Computed values

Compound & Space group & Case & Theory & Tensile surface stress averaged over directions [N/m] \\
\hline
LaRhAl$_{6}$ & P4/mmm, No. 123 & (102) facet, terminated by Al over 2 Al & r2SCAN & -0.1 \\
CeNbO4 & C2/c & (11-1) surface, ending in O over Ce & r2SCAN+U & 0.7 \\